First-principles data

compound & symmetry & case & theory & remark & gallium-69 hyperfine parameter along the principal axis of weakest coupling [MHz] & ⁶⁹Ga A-tensor eigenvalue of intermediate magnitude [MHz] & largest-magnitude principal value of the ⁶⁹Ga hyperfine tensor [MHz] \\
\hline
zinc-blende GaAs & F-43m, #216 & Ga vacancy defect paired with an As vacancy defect (VGa–VAs), charge -1, spin 1/2, about Cs symmetry, nucleus: Ga with 4 As at 2.45 to 2.47 Å, 4.07 Å from the atom with the most spin & HSE06 & this charge is never the stable one; the isotropic part lacks core polarization & 79.9 & 81.6 & 97.2 \\
wurtzite GaN & P63mc & Al on Ga's site next to a vacancy of Ga, charge -1, spin 1, about C1 symmetry, nucleus: Ga with 4 N at 1.92 to 1.96 Å, 1.92 Å from the atom with the most spin, the 2nd highest in isotropic coupling's size of 3 such & HSE06 & the isotropic part lacks core polarization & -50.2 & -51.4 & -52.2 \\
InGaZnO4 & P2/m & Ga on Zn's site next to Zn on Ga's site, Ga and Zn ordered in rows, charge +1, spin 1/2, about C1 symmetry, nucleus: Ga with 5 O at 1.88 to 2.01 Å, 1.95 Å from the atom with the most spin & HSE06 & the isotropic part lacks core polarization & -66.9 & -69.2 & -71.5 \\